Calculated properties

r2SCAN+rVV10 run on NbAgSiS4 (P2_1/c, monoclinic) finished: net moment = 0.00 μB/atom
r2SCAN+U run on TiGe2O6 (P4_2/mnm, tetragonal) finished: shear modulus = 138 GPa, Young's modulus = 348 GPa
r2SCAN meta-GGA run on MnAu6Zn (C2/m) finished: volume = 16.9 Å³/atom
HSE06 hybrid DFT run on magnesium metaborate (MgB2O4) (C2/c, monoclinic) finished: calculated least direct gap = 6.51 eV
r2SCAN meta-GGA run on L12 PtCo3 finished: net moment = 1.59 μB/atom
r2SCAN meta-GGA run on FeMn3Zr2 (Ama2, orthorhombic) finished: shear modulus = 67 GPa, Young's modulus = 159 GPa
r2SCAN meta-GGA run on PbSi6 (Cmcm, orthorhombic) finished: density = 4.56 g/cm³, energy above competing phases = 251 meV/atom, cohesive energy = 4.15 eV/atom, states at Fermi level = 0.42 per eV per atom
r2SCAN+U run on CoBaF4 (Cmc2_1, orthorhombic) finished: shear modulus = 26 GPa, Young's modulus = 69 GPa
r2SCAN meta-GGA run on Au6Pd4Ni (C2/m, monoclinic) finished: calculated band gap = 0.00 eV
r2SCAN+rVV10 run on MgYAsS (P3m1, trigonal) finished: shear modulus = 29 GPa, Young's modulus = 76 GPa
HSE06 hybrid DFT run on technetium trioxide (TcO3) (Pm-3m, cubic) finished: net moment = 0.05 μB/atom
GGA-PBEsol run on MnLuC2 (P6_3/mmc, hexagonal) finished: largest atomic moment = 1.39 μB, magnetisation = 0.40 T, size of the spin polarisation at Fermi level = 11 %, lead of parallel spins over the best other order = 5 meV per magnetic atom